Calculated properties

Ca2BaTe3 [P-3m1], same cell size and shape as Ca2PbTe3 / r2SCAN / mean distance to the nearest neighbour: 3.187 Å / mean distance from the Ba site to its 6 nearest neighbours: 3.384 Å
magnesium selenide (MgSe) [R3m], +3% [1-100] uniaxial strain, lateral dimensions fixed / r2SCAN / mean distance to the nearest neighbour: 2.597 Å / shortest distance from Se to its first shell of neighbours: 2.595 Å / longest distance from Se to its first shell of neighbours: 2.616 Å
Ca2SnF8 [C2/m], on the lattice of Sr2SnF8 / HSE06 / mean distance to the nearest neighbour: 2.078 Å / mean distance from the Ca site to its 8 nearest neighbours: 2.538 Å
InS [Pnnm], +1% biaxial strain in the (100) plane, other dimensions held / r2SCAN / mean distance to the nearest neighbour: 2.533 Å / shortest distance from S to its first shell of neighbours: 2.533 Å / longest distance from S to its first shell of neighbours: 2.565 Å